Calculated properties

Crystal & Space group & Theory & Total magnetic moment per atom [μ_B/atom] \\
\hline
Fe2Rh2Ga & R-3m & DFT (r2SCAN) & 1.48 \\
In31GaSe32S16 & Cm & HSEsol & 0.00 \\
Hf2NiAl3 & R-3m & DFT (r2SCAN) & 0.00 \\
Y3GaC & Pm-3m & r²SCAN+rVV10 & 0.00 \\
InTi7O16 & Immm & r²SCANh & 0.04 \\
Mg32BC15 & Im-3m & r²SCANh & 0.00 \\
arsenic dioxide (AsO2) & Pnma & r²SCAN+rVV10 & 0.00 \\
Ag4Al7 & C2/m & DFT (r2SCAN) & 0.00 \\
La4Rh7Bi6 & Im-3m & DFT (r2SCAN) & 0.00 \\
SrZr(BO3)2 & R-3 & DFT (r2SCAN) & 0.00 \\
BiScTe3 & R3m & HSE06+D3 & 0.00 \\
Zr3AsTe3 & P3m1 & r²SCAN+rVV10 & 0.00 \\